Task: estimate the PET-OMAD-S (machine-learned potential) result for alpha-tin monosulfide (remark: doubtful: it relaxed to a cell whose proportions differ from the given one's by over 8%; without LO-TO splitting).
Answer: highest zone-center phonon frequency 276 cm-1

Task: estimate the r2SCAN meta-GGA result for ordered Cd0.25Zn0.75S (R3m, no. 160) (pressure: 6 GPa) (remark: without LO-TO splitting).
Answer: highest zone-center phonon frequency 379 cm-1

Task: estimate the PET-OMAD-S (machine-learned potential) result for ScMo2B4 (Immm, no. 71) (remark: without LO-TO splitting).
Answer: highest zone-center phonon frequency 715 cm-1

Task: estimate the SG4 result for AlB4N5 (I-4m2) (remark: without LO-TO splitting).
Answer: highest zone-center phonon frequency 1193 cm-1